r2SCAN+rVV10 gives the reaction Si-C + CH3OH → Si-OCH3 + H-C of one molecule with one Si-C bond in hydrogen-free a-SiOC containing 9 at.% carbon (Si$_{42}$C$_{10}$O$_{64}$ cell) (cleavage of one 1.94 Å bond chosen for a low-lying transition state, between an attacked Si bonded to 3 O and 1 C and a leaving C bonded to 4 Si at 106°, 110° and 114° to the cleaved bond) (remark: not checked against measurements; the glass is a bond-switching model) an insertion energy of the intact molecule from the gas phase to a site beside the bond in the empty glass of -0.74 eV.
r2SCAN on r2SCAN+rVV10 geometries predicts that the reaction Sr-O + NH3 → Sr-NH2 + H-O of one molecule with one Sr-O bond in amorphous SrTiO$_3$ network (one representative site: d(Sr–O) = 2.5 Å, attacked Sr neighbors 8 O, leaving O neighbors 1 Ti + 3 Sr, ∠Sr–O–X = 94°, 106°, 114° from this bond) (remark: not checked against measurements; a learned potential made the glass; other bonds change too; the search is unsure in glasses with a metal) has an insertion energy of the intact molecule from the gas phase to a site beside the bond in the empty glass of 1.04 eV.
r2SCAN+rVV10 gives the reaction Zn-O + HF → Zn-F + H-O of one molecule with one Zn-O bond in amorphous Zn2SiO4 (at one 2.05 Å bond picked as typical, with the attacked Zn bonded to 4 O, and the leaving O to 1 Si and 2 Zn at angles of 104° and 116° to the bond) (remark: not checked against measurements; a learned potential made the glass; the search is unsure in glasses with a metal) an insertion energy of the intact molecule from the gas phase to a site beside the bond in the empty glass of -0.36 eV.
r2SCAN+rVV10 gives the reaction Ge-Ge + HF → Ge-F + H-Ge of one molecule with one Ge-Ge bond in amorphous GeSe network (one 2.62 Å Ge–Ge bond picked for a low transition state, attacked Ge bonded to 2 Se and 2 Ge, leaving Ge bonded to 1 Se and 2 Ge at 81° and 101° to the bond) (remark: not checked against measurements; a learned potential made the glass) an insertion energy of the intact molecule from the gas phase to a site beside the bond in the empty glass of 0.22 eV.